Computed values

DFT (PBEsol) predicts that Si2CSn (Fmm2) has a lowest zone-centre optic mode frequency (negative when imaginary) of 133.6 1/cm. EAM (force field) predicts that WCuNi2 (I-4m2) (in the unit cell of WPtNi2) has a lowest zone-centre optic mode frequency (negative when imaginary) of 113.9 1/cm. DFT (PBEsol) predicts that TiVRu2Si4 (P4/mmm) has a lowest zone-centre optic mode frequency (negative when imaginary) of 65.17 1/cm. rVV10 gives Ti3S3Se2Te (R3) (+3.6% uniaxial strain along [0001], other dimensions held) a lowest zone-centre optic mode frequency (negative when imaginary) of 91.87 1/cm.